First-principles data

## Cd2Hg2ZnS5 (010) (space group Cm), 6.1 Å slab
optB88-vdW results
theoretical band gap: 1.45 eV

## RbAgSe3 (space group C2/c), S_Se center (4-fold site), substituted fraction x = 1/18
optB88-vdW results
theoretical widest gap near the Fermi level: 0.617 eV
theoretical gap between filled and empty levels: 0.617 eV

## Sr3Ag9Zn2 (space group Immm)
r2SCAN results
lattice constant a: 4.663 Å
lattice constant b: 10.06 Å
lattice constant c: 13.32 Å

## HfZrTaNbSn2 (space group C2)
r2SCAN results
density: 10.28 g/cm³
mean distance to the nearest neighbour: 2.893 Å
mean distance from Nb to its 8 nearest neighbours: 2.904 Å
mean distance from Ta to its 8 nearest neighbours: 2.897 Å